First-principles data

Q: What does AM05 give for the neutral V_Ru defect (next to 4 Al and 4 Ti) in Al3Ru6TaTi2 (#164) (simulation box of 36 atoms)?
A: The average DOS within approximately ±0.4 eV of the Fermi level is 0.609 states/eV per atom.

Task: estimate the WC result for Zr2Zn3 (P4/mbm).
Answer: average DOS within approximately ±0.4 eV of the Fermi level 0.519 states/eV per atom

Task: estimate the r2SCAN result for the neutral V_La defect in PtRhLa2P2 (#156) (simulation box of 54 atoms).
Answer: average DOS within approximately ±0.4 eV of the Fermi level 0.433 states/eV per atom

Task: estimate the r2SCAN result for the Cd_Ti defect (next to 10 Pd and 4 Ti) in Pd5Ti3 (#123) (1 out of 12).
Answer: average DOS within approximately ±0.4 eV of the Fermi level 0.739 states/eV per atom

Task: estimate the r2SCAN result for the Pd_Co defect in GaCoIrV (#216) (1 out of 8).
Answer: average DOS within approximately ±0.4 eV of the Fermi level 0.446 states/eV per atom, spin polarization near E_F 68.54 %, total spin moment per cell 17 Bohr magnetons and maximum spin magnetic moment on a single atom 1.682 Bohr magnetons

Task: estimate the AM05 result for CaLaRh2Sn4 (P-1).
Answer: average DOS within approximately ±0.4 eV of the Fermi level 0.437 states/eV per atom

Q: What does optB88-vdW give for the neutral Au_i defect in Au3Zr (#59) (simulation box of 32 atoms)?
A: The average DOS within approximately ±0.4 eV of the Fermi level is 0.409 states/eV per atom.

Task: estimate the GAM result for the neutral H_i defect in Mo8Ti (#139) (simulation box of 27 atoms).
Answer: average DOS within approximately ±0.4 eV of the Fermi level 0.523 states/eV per atom

Task: estimate the r2SCAN result for a neutral Ta vacancy in TaCoAl5 (P4/mmm) (28-atom cell).
Answer: average DOS within approximately ±0.4 eV of the Fermi level 0.360 states/eV per atom

Q: What does HSE06 give for Mn substituting for Ti (site 1 of 3) in Ti5Si (Cmmm) (1 in 30)?
A: The average DOS within approximately ±0.4 eV of the Fermi level is 0.809 states/eV per atom.

Q: What does MS0 give for the Mo_Ti defect (site 3 of 4) in VNb3Ti4N8 (#8) (1 out of 12)?
A: The average DOS within approximately ±0.4 eV of the Fermi level is 0.410 states/eV per atom.

Q: What does PBEsol give for the Sr_Ca defect in Ga4Zn3PtCa2 (#115) (1 out of 8) (remark: doubtful)?
A: The average DOS within approximately ±0.4 eV of the Fermi level is 0.392 states/eV per atom.